Simulation summary

Within DFT-r2SCAN, hexagonal FeAl6Ge2 (space group P-62m, No. 189) is found to have a largest spin magnetic moment in an atom-centered sphere of 1.01 Bohr magnetons. Within DFT-r2SCAN, orthorhombic ZrNbSi2 (space group Pmc2_1, No. 26) is found to have a zz component of the Zr electric-field-gradient tensor in its principal axis system of -1.95 ×10²¹ V/m², a (V_xx − V_yy)/V_zz at the Zr site of 0.60, an unsigned quadrupole coupling constant (QCC) of Zr of 8.30 MHz, a highest pure quadrupole resonance frequency of zirconium of 2.34 MHz, a zz component of the Nb electric-field-gradient tensor in its principal axis system of -3.60 ×10²¹ V/m² and a (V_xx − V_yy)/V_zz at the Nb site of 0.46. Within DFT-r2SCAN, tetragonal La5Cu2Au3Al15 (space group I4mm, No. 107) is found to have a Fermi-level DOS including spin-orbit effects of 0.25 per eV per atom. monoclinic Ag5GeO4 (space group P2_1/c, No. 14) was studied in DFT-r2SCAN, where its E_hull equals 0.0 meV/atom, its cohesive energy per atom equals 3.61 eV/atom and its ρ_calc equals 7.72 g/cc. Within r2SCAN+rVV10, triclinic C19H13BrOS (space group P-1, No. 2) is found to have an electron effective mass m_n* (density of states) of 4.4 mₑ, an effective conduction band density of states (300 K) of 2.3e+20 cm^-3, a ΔE to next CB of 0.01 eV, an effective mass (holes) of 12 mₑ, a hole DOS effective mass of 6.3 mₑ and an effective density of states for holes at T = 300 K of 4e+20 cm^-3. hexagonal CoNi3Rh3 (space group P6_3/m, No. 176) was studied in DFT-r2SCAN, where its atomic volume equals 12.2 Å³/atom. Mg4In3Bi (space group Pmma) was studied in DFT-r2SCAN, where its bulk modulus equals 45 GPa. Within DFT-r2SCAN, orthorhombic HfTa2B4 (space group Immm, No. 71) is found to have an E_form of -0.95 eV/atom. monoclinic Li3Sr2US6 (space group C2/m, No. 12) was studied in DFT-r2SCAN, where its atomic volume equals 22.9 Å³/atom. monoclinic Fr4Rb3F8 (space group C2/m, No. 12) was studied in DFT-r2SCAN, where its net spin moment equals 0.07 μ_B/atom. monoclinic KCd3Cl7·4H2O (space group P2_1/m, No. 11) was studied in r2SCAN+rVV10, where its 1s-projected electron count per H site in the occupied bands equals 0.4, its mean energy of the filled hydrogen 1s states measured from the valence band edge equals -6.82 eV, its 3p-projected electron count per Cl site in the occupied bands equals 5.7 and its mean energy of the filled chlorine 3p states measured from the valence band edge equals -1.33 eV. triclinic TlMnGe2Cl8 (space group P-1, No. 2) was studied in r2SCAN+U+rVV10 shifted to the HSE06 gap, where its refractive index n (λ → ∞) equals 2.04, its high-frequency dielectric constant ε_∞ equals 4.18, its refractive index at a wavelength of 589 nm equals 1.95, its long-wavelength birefringence equals 0.125, its birefringence value (Δn) at λ = 589 nm equals 0.211 and its direct absorption onset at α = 1 μm⁻¹ equals 1.62 eV. trigonal CaInAlF6 (space group P312, No. 149) was studied in DFT-r2SCAN, where its E_form equals -3.47 eV/atom. Within r2SCAN + spin-orbit coupling, Cs2BaNb2O7 (space group C2/m) is found to have a band gap E_g including spin-orbit coupling (r2SCAN) of 2.45 eV. monoclinic Ag2PtO4 (space group C2/m, No. 12) was studied in DFT-r2SCAN (remark: metallic, and in good metals electrons carry most of the heat), where its Pugh ratio (K/G) equals 3.07, its longitudinal speed of sound equals 3.72 km s⁻¹, its transverse sound velocity equals 1.77 km s⁻¹, its v_m equals 1.99 km s⁻¹, its Debye temperature (Θ_D) equals 253 K and its minimum lattice thermal conductivity κ_min equals 0.74 W/m-K. Ba2Sr3Al5Ge (space group P-6m2) was studied in DFT-r2SCAN, where its density of states at the Fermi energy equals 0.26 per eV per atom.